* SSeW (P-6m2, hexagonal), (0001) in-plane biaxial strain of +2%, no out-of-plane cell relaxation: LDA conduction-band effective mass 0.42 mₑ
* Ba3HfTi2O9 (P4/mmm): PBEsol conduction-band effective mass 0.63 mₑ